First-principles data

an isolated pair of neutral Kr and Os atoms, lowest electronic state found, head-on collision, by centre-of-mass energy by scalar-relativistic Hartree-Fock (remark: not checked against measurements; lacks spin-orbit coupling, which matters here) => distance of closest approach (at 1 eV) 2.667 Å, distance of closest approach (at 3 eV) 2.182 Å, distance of closest approach (at 10 eV) 1.804 Å, distance of closest approach (at 30 eV) 1.498 Å, distance of closest approach (at 100 eV) 1.192 Å
isolated slab with 4 metal-atom layers built from bulk P21/c ZrO2 in the (-111) orientation, without adsorbed species by r2SCAN+rVV10 (remark: the same calculation in HSE06 missed its lab check; the k-mesh can miss a band edge) => ionisation energy (from the bulk band edge, mean of both faces) 7.16 eV
Mo(110)-(2×1) with 0.5 ML of O in threefold hollow sites, Si atom (in Cl4Si2; bonded to 2 Cl and Si, and to O of the surface; one of 2 alike) of reacted Si2Cl6 (split into Cl4Si2 (on O) and 2 × Cl (on Mo)), surface concentration Γ = 0.89 nm⁻² by r2SCAN+rVV10 (remark: other products may be lower) => shortest bond length Si-Cl 2.03 Å, longest bond length Si-Cl 2.04 Å, bond length Si-Si 2.34 Å, bond length Si-O (to the surface) 1.65 Å, height above the adsorbate-free surface's top heavy atom 1.9 Å
free pair of neutral cadmium and hafnium atoms, lowest-energy electronic solution found, classical scattering integral over the repulsive part of the pair potential, energy as E_CM by scalar-relativistic LDA (remark: not checked against measurements) => momentum-transfer cross section (at 100 eV) 5.22 Å², momentum-transfer cross section (at 300 eV) 3.37 Å², momentum-transfer cross section (at 1000 eV) 1.97 Å², momentum-transfer cross section (at 3000 eV) 1.12 Å²